Calculated properties

formula; case; theory; remark; result
amorphous InGaZnO4 of low density (5.24 g/cm³); Zn atom (bonded to 4 O at 1.93 to 2.04 Å), defect-free, quenched sample 4; DFT (r2SCAN); "such values missed their lab check; a learned potential made the glass"; "nuclear quadrupole coupling constant C_Q of ⁶⁷Zn 17.5 MHz; quadrupolar asymmetry 0.77"
amorphous In-Ga-Zn-O (In:Ga:Zn = 1:3:6); "Zn atom (bonded to 4 O; 2.37 Å from the defect) at an O vacancy holding one H (charge -1; as H on metal; the missing O was bonded to 1 In, 2 Ga and 1 Zn; nearest metals Ga at 1.7 Å, Ga at 1.7 Å, Zn at 1.9 Å, In at 2.6 Å and Ga at 3.2 Å)"; LAK on r2SCAN geometries; "such values missed their lab check; a learned potential made the glass; metals trap two of the electrons, and in HSE06 such forms are almost never as stable as charge +1"; nuclear quadrupole coupling constant C_Q of ⁶⁷Zn 36.7 MHz
amorphous In-Ga-Zn-O (In:Ga:Zn = 1:1:2); "Zn atom (bonded to 5 O; 2.00 Å from the defect) at an O vacancy holding one H (charge -1; as H on metal; the missing O was bonded to 2 In and 2 Zn; nearest metals In at 1.7 Å, Zn at 1.9 Å, Zn at 2.0 Å, Zn at 2.6 Å and Zn at 3.3 Å)"; LAK on r2SCAN geometries; "such values missed their lab check; a learned potential made the glass; it may ionize in a larger cell; metals trap two of the electrons, and in HSE06 such forms are almost never as stable as charge +1; includes a lasting rearrangement of the glass"; nuclear quadrupole coupling constant C_Q of ⁶⁷Zn -15.2 MHz
amorphous In-Ga-Zn oxide (In:Ga:Zn = 1:2:1); "Zn atom (bonded to 5 O; 3.66 Å from the defect) at an O vacancy holding one H (charge -1; as H on metal; the missing O was bonded to 2 In and 1 Ga; nearest metals Ga at 1.6 Å, In at 1.9 Å, In at 2.3 Å, In at 3.2 Å and Zn at 3.3 Å)"; DFT (r2SCAN); "such values missed their lab check; a learned potential made the glass; metals trap two of the electrons, and in HSE06 such forms are almost never as stable as charge +1"; "nuclear quadrupole coupling constant C_Q of ⁶⁷Zn -25.9 MHz; quadrupolar asymmetry 0.25"
amorphous In-Zn-O with In:Zn = 1:3; "Zn atom (bonded to 4 O; 3.12 Å from the defect) at an O vacancy holding one H (charge -1; as H on metal; the missing O was bonded to 1 In and 3 Zn; nearest metals Zn at 2.0 Å, Zn at 2.1 Å, Zn at 2.4 Å, In at 2.5 Å and Zn at 3.1 Å)"; LAK on r2SCAN geometries; "such values missed their lab check; a learned potential made the glass; it may ionize in a larger cell; metals trap two of the electrons, and in HSE06 such forms are almost never as stable as charge +1; includes a lasting rearrangement of the glass; the sign means little, as η is near 1"; nuclear quadrupole coupling constant C_Q of ⁶⁷Zn -17.0 MHz
amorphous In-Ga-Zn-O (In:Ga:Zn = 1:1:4); Zn atom (bonded to 4 O at 1.90 to 2.05 Å), pristine, quenched model 4; HSE06 on r2SCAN geometries; "such values missed their lab check; a learned potential made the glass"; nuclear quadrupole coupling constant C_Q of ⁶⁷Zn 18.9 MHz